{"compound": "MoS2", "system": "isolated sheet, lattice fixed to that of MoSe2", "method": "DFT (PBEsol)", "CBM depth below vacuum [eV]": 4.82}